When an atomically thin sheet of TiCrBr<sub>2</sub>Cl<sub>4</sub> is calculated with DFT (PBEsol) (remark: doubtful: the cell and its end members may not have kept one structure), the mixing energy relative to isostructural TiCrCl<sub>6</sub> and TiCrBr<sub>6</sub> sheets is 1.793 meV per atom.